DFT results

PBEsol+D3(BJ) gives NaSnN (P6₃mc, hexagonal) a formation enthalpy of -0.37 eV per atom. r2SCAN+rVV10 gives TiMoS₃Se (Cm, monoclinic) a formation enthalpy of -1.08 eV per atom. DFT (LDA) predicts that Tl₃CO₃F (P6₃/m, hexagonal) has a formation enthalpy of -1.46 eV per atom. N12 gives Ta2NbSn3Se6 (P-62m) a formation enthalpy of -0.66 eV per atom. r2SCAN+SOC gives YHfCu₂ (P4/mmm, tetragonal) a formation enthalpy of -0.16 eV per atom. DFT-PBEsol predicts that ScNiRhSi₂ (I4̄m2, tetragonal) has a formation enthalpy of -0.94 eV per atom. MACE-MPA-0 (machine-learned potential) predicts that BiSbO₄ (Cm, monoclinic) has a formation enthalpy of -1.45 eV per atom. DFT (LDA) predicts that Sr₂TlGa₃P₄ (Cm, monoclinic) (remark: doubtful: it includes the strain energy of another functional's geometry) has a formation enthalpy of -0.60 eV per atom. SevenNet-0 (machine-learned potential) predicts that Mo₂PtRh (Pmm2, orthorhombic) has a formation enthalpy of -0.36 eV per atom. DFT-PBEsol gives Ba₄Ta₂O₉ (P6₃/m, hexagonal) a formation enthalpy of -3.04 eV per atom. optB88-vdW gives SnAs (C2/m, monoclinic) a formation enthalpy of -0.06 eV per atom. BEEF-vdW predicts that In₂STe₂ (I4₁md, tetragonal) (remark: doubtful: it includes the strain energy of another functional's geometry) has a formation enthalpy of -0.34 eV per atom.